Formula	Space group	System	Method	Remark	Charge-state transition level (2+/+) referenced to the VBM [eV]	Charge-state transition level (2+/+) under the CBM [eV]	Charge-state transition level (+/0) referenced to the VBM [eV]	Charge-state transition level (+/0) under the CBM [eV]	Charge-state transition level (0/-) referenced to the VBM [eV]	Charge-state transition level (0/-) under the CBM [eV]
magnesium zinc selenide MgZn7Se8	F-43m	bismuth-for-selenium substitution, ordered alloy, 16e, Zn×4 at 2.47 Å on average	DD-RSH-CAM	spin-orbit coupling matters here, and is left out; this method missed its lab check	0.55	2.65	1.08	2.12	1.67	1.53